Task: estimate the ωB97M-V/C-PCM//B3LYP-D4 result for the aqueous reaction GeF<sub>3</sub>-OSi(OH)<sub>3</sub> + HCl (Ge–O cleavage, Ge silicate cluster model) (associative mechanism, 3 additional explicit waters, preformed etchant complex at 1 mol/L) (remark: this method missed its lab check).
Answer: free energy of the pre-reaction complex with respect to the isolated reactants at 25 °C 32.6 kJ/mol, ΔG for forming the first intermediate, an adduct, from the separate reactants at 25 °C -26.3 kJ/mol, Gibbs free energy change ΔG on going from the separated reactants to the second TS (Ge–O bond formation) at 25 °C -17.9 kJ/mol, Gibbs free energy of the second intermediate (adduct) relative to the separated reactants at 25 °C -31.0 kJ/mol, G(INT3, adduct) − G(separated reactants) at 25 °C -40.7 kJ/mol and ΔG of adduct intermediate IM4 with respect to the separate reactants at 25 °C -15.2 kJ/mol

Task: estimate the LC-ωPBE-D3(BJ)/SMD//B3LYP-D4 result for H<sub>3</sub>PO<sub>4</sub>-mediated Ga–N bond scission in the GaN model cluster GaF<sub>2</sub>(H<sub>2</sub>O)-NHGa(OH)<sub>2</sub>(H<sub>2</sub>O) in water (1 M etchant, 3 more waters treated explicitly, bond from the metal to the incoming group forms first) (remark: this method missed its lab check; includes the metal's uptake of water; the metal may hold too few waters; forms with a further bridge, which can be much lower, were left out).
Answer: free energy of the pre-reaction complex with respect to the isolated reactants at 25 °C -23.7 kJ/mol, free energy of the Ga–O bond-forming transition state TS1 relative to the isolated reactants at 25 °C -7.7 kJ/mol, ΔG(separated reactants → intermediate) at 25 °C, with the bond still intact and a new ligand other than water on the metal -39.8 kJ/mol, free energy at 25 °C of the transition state TS2 for Ga–N cleavage with 2-fold H transfer relative to the reactants at infinite separation 29.6 kJ/mol and ΔG of the product complex vs. separated reactants (25 °C) -67.2 kJ/mol

Q: What does r2SCAN-D4/SMD//B3LYP-D4 give for cleavage of B-O in B(OH)F-OSi(OH)<sub>3</sub> (cluster model for borosilicate glass) by HF<sub>2</sub>⁻/NH<sub>4</sub>⁺ in aqueous media (associative mechanism, 3 additional explicit waters, preformed etchant complex at 1 mol/L) (remark: this method missed its lab check)?
A: The free energy of the pre-reaction complex with respect to the isolated reactants at 25 °C is -3.6 kJ/mol, the free energy of the B–F bond-forming transition state TS1 relative to the isolated reactants at 25 °C is 14.5 kJ/mol, the ΔG for forming the first intermediate, an adduct, from the separate reactants at 25 °C is -28.4 kJ/mol, the relative free energy of the second transition structure (H transfer) at 25 °C, with the sum of the isolated reactants set to zero is -5.6 kJ/mol, the Gibbs free energy of the second intermediate (adduct) relative to the separated reactants at 25 °C is -3.6 kJ/mol and the ΔG of the product complex vs. separated reactants (25 °C) is -42.4 kJ/mol.

Q: What does DLPNO-CCSD(T)/CBS//B3LYP-D4 plus ωB97M-V/SMD solvation give for aqueous-phase Si–H scission by OH⁻ in the Si(SiH<sub>3</sub>)<sub>3</sub>-H cluster model of Si (1 additional explicit water molecule(s), etchant 1 mol/L, associative pathway) (remark: this method missed its lab check; with so few waters the separated reactants lie too high, so the etchant seems too reactive)?
A: The free energy of the pre-reaction complex with respect to the isolated reactants at 25 °C is 29.5 kJ/mol, the free energy of the Si–O bond-forming transition state TS1 relative to the isolated reactants at 25 °C is 40.0 kJ/mol, the G(adduct intermediate) − G(separated reactants) at 25 °C is 15.3 kJ/mol, the free energy of the second transition state (Si–H bond breaking and hydrogen transfer) with respect to the isolated reactants at 25 °C is 59.6 kJ/mol and the ΔG of the product complex vs. separated reactants (25 °C) is -60.8 kJ/mol.

Task: estimate the ωB97M-V/SMD//B3LYP-D4 result for the rupture of the Si–N linkage of SiF<sub>3</sub>–N(SiH<sub>3</sub>)<sub>2</sub> (a molecular model of silicon nitride) on reaction with the F⁻ ion in water (associative pathway, 4 additional explicit waters, etchant concentration 1 mol/L) (remark: this method missed its lab check).
Answer: free energy of the pre-reaction complex with respect to the isolated reactants at 25 °C 30.5 kJ/mol, ΔG for forming the first intermediate, an adduct, from the separate reactants at 25 °C -33.9 kJ/mol, Gibbs free energy change ΔG on going from the separated reactants to the second TS (Si–O bond formation) at 25 °C -12.7 kJ/mol, Gibbs free energy of the second intermediate (adduct) relative to the separated reactants at 25 °C -25.8 kJ/mol, Gibbs free energy of TS3 (3 H transfers) relative to the separated reactants at 25 °C 20.9 kJ/mol and G(INT3, adduct) − G(separated reactants) at 25 °C -39.5 kJ/mol

Q: What does r2SCAN-D4/SMD//B3LYP-D4 give for the cleavage of the Ge–Ge bond in Ge(GeH<sub>3</sub>)(OH)<sub>2</sub>-GeH<sub>3</sub> (Ge cluster model) by HF in aqueous solution (associative pathway, 4 additional explicit waters, etchant concentration 1 mol/L) (remark: this method missed its lab check)?
A: The free energy of the pre-reaction complex with respect to the isolated reactants at 25 °C is 10.7 kJ/mol, the ΔG for forming the first intermediate, an adduct, from the separate reactants at 25 °C is 40.3 kJ/mol, the free energy of the Ge–Ge cleavage transition state TS2 at 25 °C relative to the reactants at infinite separation is 121.4 kJ/mol, the free energy of intermediate 2, with the bond cleaved and a new group on the centre, relative to the isolated reactants at 25 °C is 114.1 kJ/mol and the ΔG of the product complex vs. separated reactants (25 °C) is 0.1 kJ/mol.

Q: What does PBE0-D3(BJ)/SMD//B3LYP-D4 give for the aqueous-phase reaction of F⁻/NH<sub>4</sub>⁺ with the low-k OSG model cluster Si(OSiH<sub>3</sub>)<sub>2</sub>(OH)–CH<sub>3</sub> that breaks the Si–C bond (1 M pre-complexed etchant, +3 explicit H2O, direct reaction, no adduct formed) (remark: this method missed its lab check)?
A: The free energy of the pre-reaction complex with respect to the isolated reactants at 25 °C is 14.9 kJ/mol, the TS ΔG relative to infinitely separated reactants, Si-F bond formation, Si-C bond cleavage and H transfer, 25 °C is 179.7 kJ/mol and the ΔG of the product complex vs. separated reactants (25 °C) is -56.5 kJ/mol.

Q: What does ωB97M-V/SMD//B3LYP-D4 give for Si-Si bond oxidation by peracetic acid in water (Si cluster model Si(OH)<sub>3</sub>-SiH(SiH<sub>3</sub>)<sub>2</sub>) (3 more waters included explicitly, 1 mol dm⁻³ etchant, oxidation proceeds stepwise) (remark: this method missed its lab check)?
A: The free energy of the pre-reaction complex with respect to the isolated reactants at 25 °C is 11.5 kJ/mol, the free energy of TS1 (Si–O formation with H transfer) relative to the isolated reactants at 25 °C is 65.7 kJ/mol, the ΔG for forming the first intermediate, an adduct, from the separate reactants at 25 °C is 60.6 kJ/mol, the Gibbs free energy of the second intermediate (adduct) relative to the separated reactants at 25 °C is 43.0 kJ/mol, the Gibbs free energy of TS3 relative to separated reactants, Si-O formation with Si-Si and O-O cleavage and H transfer, at 25 °C is 68.3 kJ/mol and the ΔG of the product complex vs. separated reactants (25 °C) is -517.9 kJ/mol.

Q: What does PBE0-D3(BJ)/SMD//B3LYP-D4 give for the cleavage of the Zn–O bond in the Zn(OH)(H<sub>2</sub>O)<sub>2</sub>–OGa(OH)<sub>2</sub>(H<sub>2</sub>O) cluster (a model of In, Ga, Zn or Sn oxide, e.g. IGZO or ITO) by aqueous HF<sub>2</sub>⁻ (1 M etchant, 3 more waters treated explicitly, bond from the metal to the incoming group forms first) (remark: this method missed its lab check; includes the metal's uptake of water; the metal may hold too few waters; forms with a further bridge, which can be much lower, were left out)?
A: The free energy of the pre-reaction complex with respect to the isolated reactants at 25 °C is -11.9 kJ/mol, the free energy of the Zn–F bond-forming transition state TS1 relative to the isolated reactants at 25 °C is 2.9 kJ/mol, the ΔG for forming the first intermediate, with the bond unbroken and a new non-water ligand on the metal, from the separate reactants at 25 °C is -17.9 kJ/mol and the Gibbs free energy change ΔG on going from the separated reactants to the second TS (Zn–F bond formation) at 25 °C is -4.9 kJ/mol.

Q: What does LC-ωPBE-D3(BJ)/SMD//B3LYP-D4 give for the oxidation of SiH<sub>3</sub>-GeH<sub>3</sub> (cluster model of SiGe) at the Si-Ge bond by CH₃CO₃H in the presence of HF in water (microsolvated by 3 additional waters, 1 M etchant with its components preassociated, oxidation in a single step) (remark: this method missed its lab check)?
A: The free energy of the pre-reaction complex with respect to the isolated reactants at 25 °C is 24.2 kJ/mol, the activation Gibbs energy ΔG‡ with respect to separated reactants, Si–O and Ge–O bonds forming, Si–Ge and O–O bonds breaking, 2 H transfers, 25 °C is 136.7 kJ/mol and the ΔG of the product complex vs. separated reactants (25 °C) is -409.7 kJ/mol.

Q: What does LC-ωPBE-D3(BJ)/SMD//B3LYP-D4 give for the Ge(GeH<sub>3</sub>)<sub>3</sub>-H germanium model cluster with its Ge-H bond oxidized by H<sub>2</sub>O<sub>2</sub> + HF in aqueous solution (microsolvated by 3 additional waters, 1 M etchant with its components preassociated, oxidation in a single step) (remark: this method missed its lab check)?
A: The free energy of the pre-reaction complex with respect to the isolated reactants at 25 °C is 17.8 kJ/mol, the Gibbs free energy of activation from the separated reactants, Ge–O and H–O forming, Ge–H and O–O breaking, H transferred, T = 25 °C is 157.4 kJ/mol and the ΔG of the product complex vs. separated reactants (25 °C) is -341.5 kJ/mol.

Q: What does PBE0-D3(BJ)/SMD//B3LYP-D4 give for the Si–H bond-breaking reaction of the model silicon cluster Si(SiH<sub>3</sub>)<sub>3</sub>-H with water in the aqueous phase (microsolvated by 6 additional waters, in pure water, direct adduct-free channel) (remark: this method missed its lab check)?
A: The free energy of the pre-reaction complex with respect to the isolated reactants at 25 °C is 18.4 kJ/mol, the activation free energy ΔG‡ for Si–H scission with Si–O bond formation and 4 H transfers at 25 °C (referenced to infinitely separated reactants) is 134.0 kJ/mol and the ΔG of the product complex vs. separated reactants (25 °C) is -11.8 kJ/mol.

Task: estimate the LC-ωPBE-D3(BJ)/SMD//B3LYP-D4 result for the aqueous cleavage of the In-O bond of In(OH)2(H2O)-OIn(OH)2(H2O) (a cluster model of In2O3) by HF2⁻ (3 further explicit waters, etchant at 1 mol/L, a path on which the metal first binds the new group) (remark: this method missed its lab check; includes the metal's uptake of water; the metal may hold too few waters; forms with a further bridge, which can be much lower, were left out).
Answer: free energy of the pre-reaction complex with respect to the isolated reactants at 25 °C -54.8 kJ/mol, TS1 Gibbs energy minus the sum of the isolated reactant Gibbs energies (In-F formation, In-O scission, T = 25 °C) -19.4 kJ/mol and ΔG for forming the first intermediate, with the bond unbroken and a new non-water ligand on the metal, from the separate reactants at 25 °C -71.6 kJ/mol

Task: estimate the PBE0-D3(BJ)/SMD//B3LYP-D4 result for HF-induced splitting of Al(OH)F(H<sub>2</sub>O)-NHAl(OH)<sub>2</sub>(H<sub>2</sub>O) (AlN model cluster) at its Al–N bond with H<sub>3</sub>O⁺ as co-reactant under aqueous conditions (3 extra explicit H2O, [preassociated etchant] = 1 M, via initial coordination of the entering group to the metal) (remark: this method missed its lab check; includes the metal's uptake of water; the metal may hold too few waters; forms with a further bridge, which can be much lower, were left out).
Answer: free energy of the pre-reaction complex with respect to the isolated reactants at 25 °C -55.2 kJ/mol, free energy of the Al–F bond-forming transition state TS1 relative to the isolated reactants at 25 °C -42.1 kJ/mol, ΔG(separated reactants → intermediate) at 25 °C, with the bond still intact and a new ligand other than water on the metal -75.7 kJ/mol, Gibbs energy at 25 °C of the second transition state, where the aluminum–nitrogen bond breaks, referenced to infinitely separated reactants -14.9 kJ/mol and ΔG of the product complex vs. separated reactants (25 °C) -130.9 kJ/mol

Task: estimate the r2SCAN-D4/SMD//B3LYP-D4 result for the aqueous cleavage of the Si-O bond of Si(OH)F2-OH by H2F3⁻ (3 further explicit waters, etchant at 1 mol/L, associative path) (remark: this method missed its lab check).
Answer: free energy of the pre-reaction complex with respect to the isolated reactants at 25 °C -4.2 kJ/mol, free energy of TS1 (Si–F formation with H transfer) relative to the isolated reactants at 25 °C 15.3 kJ/mol, ΔG for forming the first intermediate, an adduct, from the separate reactants at 25 °C -17.1 kJ/mol, relative free energy of the second transition structure (H transfer) at 25 °C, with the sum of the isolated reactants set to zero 0.6 kJ/mol, Gibbs free energy of the second intermediate (adduct) relative to the separated reactants at 25 °C -7.2 kJ/mol and G<sub>rel</sub> of the 3rd TS (Si-O bond-breaking step, T = 25 °C, zero at isolated reactants) 13.9 kJ/mol

Q: What does LC-ωPBE-D3(BJ)/SMD//B3LYP-D4 give for the aqueous oxidation of the Si-C bond of Si(OH)2F-CH2SiH3 (a cluster model of SiC or SiCO) by HO2⁻ (3 further explicit waters, etchant at 1 mol/L, multistep oxidation) (remark: this method missed its lab check)?
A: The free energy of the pre-reaction complex with respect to the isolated reactants at 25 °C is -15.9 kJ/mol, the free energy of the Si–O bond-forming transition state TS1 relative to the isolated reactants at 25 °C is 21.0 kJ/mol, the G(adduct intermediate) − G(separated reactants) at 25 °C is -3.4 kJ/mol, the G(TS2) − G(separated reactants), C–O forming, Si–C breaking, O–O breaking, H transfer, 25 °C is 143.4 kJ/mol and the ΔG of the product complex vs. separated reactants (25 °C) is -317.8 kJ/mol.

Task: estimate the LC-ωPBE-D3(BJ)/SMD//B3LYP-D4 result for aqueous-phase Si–Br bond cleavage by H2O in a Si(SiH<sub>3</sub>)<sub>3</sub>–Br cluster representing silicon after halogen etching (microsolvated by 2 additional waters, in pure water, associative channel) (remark: this method missed its lab check).
Answer: free energy of the pre-reaction complex with respect to the isolated reactants at 25 °C 23.0 kJ/mol, G(adduct intermediate) − G(separated reactants) at 25 °C 15.0 kJ/mol, G(TS2) − G(separated reactants) for Si–Br bond breaking with H transfer at 25 °C 19.6 kJ/mol and ΔG of the product complex vs. separated reactants (25 °C) 16.8 kJ/mol

Q: What does ωB97M-V/SMD//B3LYP-D4 give for the aqueous cleavage of the Sn-O bond of Sn(OH)3-OIn(OH)2(H2O) (a cluster model of an oxide of In, Ga, Zn or Sn, such as IGZO or ITO) by oxalic acid (1 M etchant, 3 more waters treated explicitly, bond from the metal to the incoming group forms first) (remark: this method missed its lab check; includes the metal's uptake of water; the metal may hold too few waters; forms with a further bridge, which can be much lower, were left out)?
A: The free energy of the pre-reaction complex with respect to the isolated reactants at 25 °C is -50.2 kJ/mol, the free energy of the Sn–O bond-forming transition state TS1 relative to the isolated reactants at 25 °C is -43.0 kJ/mol, the ΔG(separated reactants → intermediate) at 25 °C, with the bond still intact and a new ligand other than water on the metal is -108.4 kJ/mol, the G(TS2) − G(separated reactants) for Sn–O bond breaking with H transfer at 25 °C is -38.7 kJ/mol and the ΔG of the product complex vs. separated reactants (25 °C) is -96.5 kJ/mol.

Task: estimate the ωB97M-V/SMD//B3LYP-D4 result for the aqueous cleavage of the Si-O bond of Si(OH)3-OH by F⁻ (6 further explicit waters, etchant at 1 mol/L, associative path) (remark: this method missed its lab check).
Answer: free energy of the pre-reaction complex with respect to the isolated reactants at 25 °C 5.6 kJ/mol, free energy of the Si–F bond-forming transition state TS1 relative to the isolated reactants at 25 °C 31.3 kJ/mol, G(adduct intermediate) − G(separated reactants) at 25 °C 20.5 kJ/mol, free energy at 25 °C of the transition state TS2 for Si–O cleavage with 2-fold H transfer relative to the reactants at infinite separation 65.5 kJ/mol and ΔG of the product complex vs. separated reactants (25 °C) 12.5 kJ/mol

Q: What does r2SCAN-D4/SMD//B3LYP-D4 give for the reaction Sn(CH<sub>3</sub>)<sub>2</sub>(OH)-OSn(OH)<sub>2</sub>CH<sub>3</sub> + H<sub>3</sub>PO<sub>4</sub> (aqueous Sn–O cleavage, tin-oxo resist cluster model) (1 M etchant, 3 more waters treated explicitly, bond from the metal to the incoming group forms first) (remark: this method missed its lab check; includes the metal's uptake of water; the metal may hold too few waters; forms with a further bridge, which can be much lower, were left out)?
A: The free energy of the pre-reaction complex with respect to the isolated reactants at 25 °C is -46.2 kJ/mol, the Gibbs energy of the first transition state relative to the separated reactants (Sn-O forms and Sn-O breaks, 25 °C) is -25.4 kJ/mol, the ΔG(separated reactants → intermediate) at 25 °C, with the bond still intact and a new ligand other than water on the metal is -52.2 kJ/mol and the ΔG of the product complex vs. separated reactants (25 °C) is -50.1 kJ/mol.

Q: What does ωB97M-V/SMD//B3LYP-D4 give for aqueous Hf-O scission with OH⁻ as the etching species (Hf(OH)<sub>3</sub>-OHf(OH)<sub>3</sub> cluster for HfO<sub>2</sub>) (4 extra explicit H2O, [etchant] = 1 M, hydrolysis pathway) (remark: this method missed its lab check; includes the metal's uptake of water; the metal may hold too few waters; forms with a further bridge, which can be much lower, were left out)?
A: The free energy of the pre-reaction complex with respect to the isolated reactants at 25 °C is -159.1 kJ/mol, the free energy barrier to Hf–O bond breaking measured from the isolated reactants at 25 °C is -102.7 kJ/mol and the ΔG of the product complex vs. separated reactants (25 °C) is -137.8 kJ/mol.

Q: What does PBE0-D3(BJ)/SMD//B3LYP-D4 give for the aqueous oxidation of the Si-Si bond of SiH2(SiH3)-SiH3 (a cluster model of silicon) by H2O2 (6 further explicit waters, etchant at 1 mol/L, multistep oxidation) (remark: this method missed its lab check)?
A: The free energy of the pre-reaction complex with respect to the isolated reactants at 25 °C is 28.1 kJ/mol, the free energy of the Si–O bond-forming transition state TS1 relative to the isolated reactants at 25 °C is 87.1 kJ/mol, the G(intermediate) − G(separated reactants) with the bond still intact at 25 °C is 85.4 kJ/mol, the free energy of the second transition state (Si–O bond forming, Si–Si and O–O bonds breaking, hydrogen transfer) with respect to the isolated reactants at 25 °C is 107.2 kJ/mol and the ΔG of the product complex vs. separated reactants (25 °C) is -434.1 kJ/mol.

Task: estimate the PBE0-D3(BJ)/SMD//B3LYP-D4 result for the aqueous cleavage of the Al-O bond of AlF2(H2O)-OAl(OH)2(H2O) (a cluster model of Al2O3) by OH⁻ (3 further explicit waters, etchant at 1 mol/L, hydrolysis) (remark: this method missed its lab check; includes the metal's uptake of water; the metal may hold too few waters; forms with a further bridge, which can be much lower, were left out).
Answer: free energy of the pre-reaction complex with respect to the isolated reactants at 25 °C -50.5 kJ/mol

Task: estimate the LC-ωPBE-D3(BJ)/SMD//B3LYP-D4 result for the aqueous cleavage of the Si-O bond of SiH2(SiH3)-OH (a cluster model of silicon) by acid hydrolysis with H3O⁺ (3 further explicit waters, etchant at 1 mol/L, associative path) (remark: this method missed its lab check; probably too high, as the hydronium must stay beside the bond).
Answer: free energy of the pre-reaction complex with respect to the isolated reactants at 25 °C 29.6 kJ/mol, G(adduct intermediate) − G(separated reactants) at 25 °C 50.6 kJ/mol and ΔG of the product complex vs. separated reactants (25 °C) 32.6 kJ/mol

Task: estimate the r2SCAN-D4/SMD//B3LYP-D4 result for the aqueous cleavage of the Si-O bond of Si(OH)2-O in the ring Si(OH)2O(SiH2O)3 (a cluster model of SiO2) by OH⁻ with N(CH3)4⁺ (3 further explicit waters, etchant at 1 mol/L, its parts already together, associative path) (remark: this method missed its lab check).
Answer: free energy of the pre-reaction complex with respect to the isolated reactants at 25 °C -23.4 kJ/mol, free energy of TS1 (Si–O formation with H transfer) relative to the isolated reactants at 25 °C 29.3 kJ/mol, G(adduct intermediate) − G(separated reactants) at 25 °C 1.0 kJ/mol, Gibbs energy at 25 °C of the second transition state, where the silicon–oxygen bond breaks, referenced to infinitely separated reactants 21.3 kJ/mol and ΔG of the product complex vs. separated reactants (25 °C) -31.8 kJ/mol

Q: What does r2SCAN-D4/SMD//B3LYP-D4 give for anionic OH⁻ cleavage of the Sn-O bond of the Sn(CH<sub>3</sub>)<sub>2</sub>(OH)-OSn(OH)<sub>2</sub>CH<sub>3</sub> cluster (tin-oxo resist model) in water (3 extra explicit H2O, [etchant] = 1 M, hydrolysis pathway) (remark: this method missed its lab check; includes the metal's uptake of water; the metal may hold too few waters; forms with a further bridge, which can be much lower, were left out)?
A: The free energy of the pre-reaction complex with respect to the isolated reactants at 25 °C is -34.9 kJ/mol and the ΔG of the product complex vs. separated reactants (25 °C) is -28.7 kJ/mol.

Task: estimate the ωB97M-V/SMD//B3LYP-D4 result for the aqueous cleavage of the Si-N bond of Si(CH3)3-NHSiH3 (a cluster model of SiCN) by HF with H3PO4 (3 further explicit waters, etchant at 1 mol/L, its parts already together, direct path with no adduct) (remark: this method missed its lab check).
Answer: free energy of the pre-reaction complex with respect to the isolated reactants at 25 °C 4.5 kJ/mol, Gibbs energy of activation Δ‡G at 25 °C referenced to the separated reactants (Si–F bond making, Si–N bond breaking, hydrogen transfer) 34.0 kJ/mol and ΔG of the product complex vs. separated reactants (25 °C) -48.3 kJ/mol

Task: estimate the r2SCAN-D4/SMD//B3LYP-D4 result for the reaction in water in which H<sub>2</sub>O<sub>2</sub> oxidizes the Si–H bond of SiH(SiH<sub>3</sub>)<sub>2</sub>–H (a molecular model of silicon) (6 more waters included explicitly, 1 mol dm⁻³ etchant, oxidation proceeds stepwise) (remark: this method missed its lab check).
Answer: free energy of the pre-reaction complex with respect to the isolated reactants at 25 °C 29.7 kJ/mol, free energy of the Si–O bond-forming transition state TS1 relative to the isolated reactants at 25 °C 92.8 kJ/mol, G(adduct intermediate) − G(separated reactants) at 25 °C 82.8 kJ/mol, Gibbs energy at 25 °C of the second activated complex (formation of H–O, scission of Si–H and O–O, transfer of hydrogen) taking the separated reactants as zero 99.8 kJ/mol and ΔG of the product complex vs. separated reactants (25 °C) -380.9 kJ/mol

Q: What does r2SCAN-D4/SMD//B3LYP-D4 give for aqueous HCl-assisted H<sub>2</sub>O<sub>2</sub> oxidation of the Ge-H bond of GeH<sub>2</sub>(SiH<sub>3</sub>)-H, a cluster model for SiGe (microsolvated by 3 additional waters, 1 M etchant with its components preassociated, oxidation in a single step) (remark: this method missed its lab check)?
A: The free energy of the pre-reaction complex with respect to the isolated reactants at 25 °C is 27.9 kJ/mol, the ΔG‡ relative to separated reactants (Ge-O and H-O forming, Ge-H and O-O breaking, 25 °C) is 75.1 kJ/mol and the ΔG of the product complex vs. separated reactants (25 °C) is -347.7 kJ/mol.

Task: estimate the r2SCAN-D4/SMD//B3LYP-D4 result for water-induced Ti–O bond scission in aqueous Ti(OH)<sub>3</sub>-OTi(OH)<sub>3</sub> (a molecular model of TiO<sub>2</sub>) (2 extra explicit H2O, pure water, hydrolysis reaction) (remark: this method missed its lab check; includes the metal's uptake of water; the metal may hold too few waters; forms with a further bridge, which can be much lower, were left out).
Answer: free energy of the pre-reaction complex with respect to the isolated reactants at 25 °C -1.5 kJ/mol, free energy barrier to Ti–O bond breaking measured from the isolated reactants at 25 °C 33.8 kJ/mol and ΔG of the product complex vs. separated reactants (25 °C) 27.1 kJ/mol

Q: What does LC-ωPBE-D3(BJ)/SMD//B3LYP-D4 give for HF-mediated Ge–Si bond scission in the SiGe model cluster Ge(OH)F<sub>2</sub>-SiH<sub>3</sub> in water (associative pathway, 3 additional explicit waters, etchant concentration 1 mol/L) (remark: this method missed its lab check)?
A: The free energy of the pre-reaction complex with respect to the isolated reactants at 25 °C is 26.4 kJ/mol, the G(adduct intermediate) − G(separated reactants) at 25 °C is 22.3 kJ/mol, the G(TS2) − G(separated reactants) for Ge–Si bond breaking with H transfer at 25 °C is 194.6 kJ/mol and the ΔG of the product complex vs. separated reactants (25 °C) is 6.4 kJ/mol.

Task: estimate the ωB97M-V/C-PCM//B3LYP-D4 result for HCl-mediated Cd–Te bond scission in the CdTe model cluster Cd(OH)(H<sub>2</sub>O)<sub>2</sub>-TeH in water (3 extra explicit H2O, [preassociated etchant] = 1 M, via initial coordination of the entering group to the metal) (remark: this method missed its lab check; a structure keeps a stray imaginary mode; includes the metal's uptake of water; the metal may hold too few waters).
Answer: free energy of the pre-reaction complex with respect to the isolated reactants at 25 °C -91.6 kJ/mol, free energy of the Cd–Cl bond-forming transition state TS1 relative to the isolated reactants at 25 °C -84.2 kJ/mol, ΔG(separated reactants → intermediate) at 25 °C, with the bond still intact and a new ligand other than water on the metal -101.1 kJ/mol, Gibbs energy at 25 °C of the second transition state, where the cadmium–tellurium bond breaks, referenced to infinitely separated reactants -39.3 kJ/mol and ΔG of the product complex vs. separated reactants (25 °C) -60.6 kJ/mol